Crystal & Symmetry & Case & Method & Average DOS within approximately ±0.4 eV of the Fermi level [states/eV per atom] \\
\hline
trigonal Tl$_9$Pd$_{13}$ & P$\bar{3}$m1 & neutral $\mathrm{Pd_{i}}$ center, 44-atom cell & PBEsol & 0.369 \\